amorphous GaZnO_x (Ga/Zn = 1/5), O atom (neighbours Ga at 1.86 Å (which has 3 O), Zn at 2.01 Å (4 O), Zn at 2.04 Å (4 O), Zn at 2.05 Å (4 O); 2.9 Å from the defect) at an O vacancy (charge +1; the missing O was bonded to 2 Ga and 1 Zn; nearest metals Ga at 1.6 Å, Zn at 2.0 Å, Ga at 2.9 Å, Zn at 3.0 Å and Ga at 3.4 Å) | HSE06 on r2SCAN geometries (remark: a learned potential made the glass; this form is never the stable one in HSE06) | s-channel spin population in the atom's projector augmented-wave sphere: 0.006 electrons | p-electron spin moment of the atom within its PAW sphere: 0.057 electrons
amorphous InGaZnO4, Ga atom (neighbours O at 1.82, 1.85, 1.86 and 1.93 Å; nearest metal Zn at 2.88 Å; 4.16 Å from the defect) at an O vacancy (charge +1; the missing O was bonded to 2 In and 1 Ga; nearest metals Ga at 1.9 Å, In at 2.1 Å, In at 3.0 Å, Ga at 3.7 Å and Ga at 3.7 Å) | LAK on r2SCAN geometries (remark: a learned potential made the glass; it may ionize in a larger cell; this form is never the stable one in HSE06) | s-channel spin population in the atom's projector augmented-wave sphere: 0.007 electrons | p-electron spin moment of the atom within its PAW sphere: 0.006 electrons | d spin density integrated over the atom's PAW sphere: 0.001 electrons